Computed values

DFT (PBE) gives TaCr4CN4 (P3m1) a DOS within ~0.2 eV of E_F of 0.591 states/eV per atom.
DFT (r2SCAN) predicts that TiW (P21/m) ((001)-plane biaxial strain: +0.5%) has a DOS within ~0.2 eV of E_F of 1.086 states/eV per atom, a Fermi velocity averaged over the Fermi surface of 3.476 10⁵ m/s, an E_strain of 0.558 meV/atom and an average in-plane stress (σ_xx + σ_yy)/2 (tensile > 0) of 1.279 GPa.
DFT-LDA gives antimony (Sb) (Pm-3m) (remark: doubtful) a DOS within ~0.2 eV of E_F of 0.520 states/eV per atom.
DFT (PBEsol) gives WTi3C4 (R-3m) a DOS within ~0.2 eV of E_F of 0.271 states/eV per atom.
DFT (PBEsol) gives BaMnO2S (P4/mmm) (at the lattice parameters of BaTiO2S) a DOS within ~0.2 eV of E_F of 0.675 states/eV per atom, a near-E_F spin polarization of 54.70 % and a maximum atom-resolved spin moment of 3.117 μ_B.
DFT (r2SCAN) gives CoNi4Al5 (P4/mmm) (+1% strain along [100], no Poisson relaxation) a DOS within ~0.2 eV of E_F of 0.452 states/eV per atom.
DFT (PBEsol) gives PtCo3Si4 (Amm2) (+1.5% biaxial strain in the (010) plane, other dimensions held) a DOS within ~0.2 eV of E_F of 0.591 states/eV per atom, a near-E_F spin polarization of -27.05 %, a maximum atom-resolved spin moment of 0.455 μ_B and an average in-plane stress (σ_xx + σ_yy)/2 (tensile > 0) of 6.905 GPa.
DFT (PBEsol) predicts that HfZr2NbN4 (R3m) (uniaxially strained by +1.5% along [0001]) has a DOS within ~0.2 eV of E_F of 0.369 states/eV per atom, an E_strain of 2.466 meV/atom and an applied uniaxial stress (σ > 0 for tension) of 4.727 GPa.
DFT (PBE) gives PbSiGe2 (Pmm2) (+6.75% shear, axes [100] and [001]) a DOS within ~0.2 eV of E_F of 0.097 states/eV per atom.
PBEsol+SOC gives Ta2NbN3 (P-6) a DOS within ~0.2 eV of E_F of 0.118 states/eV per atom.
DFT (r2SCAN) gives CoVO4 (Cmmm) a DOS within ~0.2 eV of E_F of 0.362 states/eV per atom.
MS2 predicts that LaRhGe3 (I4mm) (+2% biaxial strain in the (001) plane, other dimensions held) has a DOS within ~0.2 eV of E_F of 0.353 states/eV per atom.
LDA (VWN) gives tantalum carbide (TaC) (P-6m2) (at the lattice parameters of TaN) a DOS within ~0.2 eV of E_F of 0.709 states/eV per atom and a Fermi velocity averaged over the Fermi surface of 4.210 10⁵ m/s.
optB88-vdW gives ZrW3Si2Ge2 (Pmm2) (on the lattice of ZrTi3Si2Ge2) a DOS within ~0.2 eV of E_F of 0.705 states/eV per atom.
DFT (PBE) gives RhCo3 (P-6m2) a DOS within ~0.2 eV of E_F of 1.045 states/eV per atom, a Fermi velocity averaged over the Fermi surface of 3.199 10⁵ m/s, a near-E_F spin polarization of -43.35 % and a maximum atom-resolved spin moment of 1.775 μ_B.
DFT (PBE) predicts that WPtGe (P-62m) has a DOS within ~0.2 eV of E_F of 0.682 states/eV per atom.
PBEsol+D3(BJ) gives BAlAsSb (Pmm2) a DOS within ~0.2 eV of E_F of 0.083 states/eV per atom.
DFT (PBEsol) predicts that HfZrTiN3 (Imm2) ((001)-plane biaxial strain: -1.5%) has a DOS within ~0.2 eV of E_F of 0.369 states/eV per atom, an E_strain of 8.736 meV/atom and an average in-plane stress (σ_xx + σ_yy)/2 (tensile > 0) of -8.617 GPa.
DFT (PBE) predicts that lanthanum manganite (LaMnO3) (Pm-3m) (6 GPa) has a DOS within ~0.2 eV of E_F of 0.232 states/eV per atom, a near-E_F spin polarization of -26.28 % and a maximum atom-resolved spin moment of 2.919 μ_B. When LaMnO3 (Pnma) at ambient pressure is measured, the ordered moment is 3.7 μB (for Mn).
DFT (PBEsol) gives In3GaAs4 (Pmmm) (3 GPa) a DOS within ~0.2 eV of E_F of 0.396 states/eV per atom.
SCAN predicts that Ba2FeNiO6 (P4/mmm) has a DOS within ~0.2 eV of E_F of 0.559 states/eV per atom, a near-E_F spin polarization of -40.54 % and a maximum atom-resolved spin moment of 3.175 μ_B.
DFT (PBE) predicts that Cu5NiSn2 (Pmm2) (+1.6% strain along [010], no Poisson relaxation) has a DOS within ~0.2 eV of E_F of 0.364 states/eV per atom, an E_strain of 2.111 meV/atom and an applied uniaxial stress (σ > 0 for tension) of 2.781 GPa.
DFT (PBEsol) gives InAl3As4 (P2/m) (7.5 GPa) a DOS within ~0.2 eV of E_F of 0.255 states/eV per atom.
DFT (PBEsol) gives Au3Sb (Pmm2) a DOS within ~0.2 eV of E_F of 0.304 states/eV per atom and a Fermi velocity averaged over the Fermi surface of 8.470 10⁵ m/s.